Computed values

An In atom (with a share of the trapped electrons; neighbours O at 2.14, 2.22, 2.23 and 2.31 Å; nearest metal Ga at 2.74 Å; 2.18 Å from the defect) at an O vacancy (charge 0; the missing O was bonded to 1 In and 2 Ga; nearest metals Ga at 1.6 Å, Ga at 2.1 Å, In at 2.2 Å, Ga at 3.0 Å and Ga at 3.3 Å) in amorphous In-Ga oxide (In:Ga = 1:5) was studied in HSE06 ΔSCF on r2SCAN geometries (remark: not checked against measurements; a learned potential made the glass), where its In 3d core-level shift (CLS) from the mean In binding energy in the pristine film equals -0.27 eV. An In atom (neighbours O at 2.04, 2.14, 2.18, 2.21 and 2.45 Å; H at 1.87 Å; nearest metal In at 3.27 Å; 1.87 Å from the defect) at an O vacancy holding one H (charge -1; as H on metal; the missing O was bonded to 3 In; nearest metals In at 1.7 Å, In at 1.9 Å, In at 2.2 Å, In at 3.3 Å and In at 3.7 Å) in amorphous-phase In2O3 was studied in LAK ΔSCF on r2SCAN geometries (remark: not checked against measurements; a learned potential made the glass; the structure isn't a minimum in HSE06; it may ionize in a larger cell; metals trap two of the electrons, and in HSE06 such forms are almost never as stable as charge +1; without the cell's charged background, about 0.2 eV higher per unit of positive charge), where its In 3d core-level shift (CLS) from the mean In binding energy in the pristine film equals -0.46 eV. An In atom (neighbours O at 2.04, 2.07, 2.11 and 2.21 Å; H at 1.85 Å; nearest metal Ga at 3.16 Å; 1.85 Å from the defect) at an O vacancy holding two H (charge 0; as two H on metals; the missing O was bonded to 1 In and 2 Ga; nearest metals Ga at 2.0 Å, In at 2.1 Å, Ga at 2.5 Å, In at 3.0 Å and Ga at 3.4 Å) in amorphous In-Ga-Zn oxide (In:Ga:Zn = 2:3:1) was studied in LAK ΔSCF on r2SCAN geometries (remark: not checked against measurements; a learned potential made the glass), where its In 3d core-level shift (CLS) from the mean In binding energy in the pristine film equals -0.23 eV. An In atom (neighbours O at 2.09, 2.09, 2.18, 2.19, 2.27 and 2.55 Å; nearest metal In at 3.28 Å) in amorphous ternary oxide containing indium and zinc in a mole ratio of 2 to 1 (pristine, quenched model 7) was studied in r2SCAN ΔSCF (remark: not checked against measurements; a learned potential made the glass), where its In 3d core-level shift (CLS) from the mean In binding energy in the pristine film equals -0.09 eV.